First-principles data

[r²SCAN] ErRh3Si2 (Imma), (110) surface, ending in half a plane of Rh over Si: surface energy = 2.19 J m-2
[r²SCAN] β-N₄Si₃, O–O defect pair (Oᵢ–Oᵢ) (remark: O_i–O_i can rearrange into a lower defect): pair binding energy (positive = bound) for Oᵢ× + Oᵢ× ⇌ (Oᵢ–Oᵢ)× = 1.34 eV, pair binding energy (positive = bound) for Oᵢ′ + Oᵢ× ⇌ (Oᵢ–Oᵢ)′ = 1.73 eV
[r²SCAN] Ba₃Cu₂O₁₀PtY₂(100) (C2/m), YO₂-terminated, with O beneath, from the bulk band edges: conduction band minimum below the vacuum level = 2.03 eV
[r²SCAN] beta-Ga2O3 (C2/m), C on O's site next to Hf on Ga's site (remark: C_O–Hf_Ga(+5) may not be converged; the host may rearrange around C_O–Hf_Ga(+3); the host may rearrange around C_O–Hf_Ga(+5)): transition level (+3/+5) above E_v = 0.90 eV
[r²SCAN] InPd₂Sc₂(201) (P4/mbm), Pd-terminated, with Sc beneath: surface energy = 1.25 J m-2
[r2SCAN+rVV10] Ca2LaZn2Si2 (R-3m): calculated 1L band gap = 0.00 eV
[HSE06] Ag₄K₂S₃ (C2/m), S vacancy defect, site 4i at 0.03 0 0.78 (remark: further charges may be stable): transition level (0/+2) above E_v = 0.43 eV, transition level (0/+2) below E_c = 0.45 eV
[r2SCAN+rVV10 with HSE06 band edges] SnGeS3 (P21/c), Pr on Sn's site, in the growth that favours it most: energy of defect formation with the Fermi level at the gap centre = 0.87 eV